DFT results

DFT (r2SCAN) run on HfTiTa2Si8 (space group Pm), -2.4% biaxial strain in the (001) plane finished: longest distance from Ti to its first shell of neighbours = 2.857 Å, strain normal to the (001) plane = 2.236 %